Calculated properties

At the r2SCAN on HSE06 geometries level, a pair made of substitutional Se and substitutional S (Se_Si–S_Si) in elemental silicon (Si) (charge +1, spin 1/2, about C3v symmetry, nucleus: Si with 4 Si at 2.35 to 2.36 Å, 4.62 Å from the atom with the most spin, mean of 3 alike) (remark: probably depends on the cell's size; sensitive to the k-mesh) shows a local spin population from Voronoi analysis of 0.006 electrons.
At the PBEsol + Kubo-Greenwood level, a random distribution of Ir on the Al sublattice of aluminium (Al) (Fm-3m) (mean over directions with stationary atoms, 12.0 defects for every 100 sites of the host lattice) shows a ρ_res of 55.8 uOhm cm and a residual resistivity per unit defect concentration of 4.6 μΩ cm per % of sites.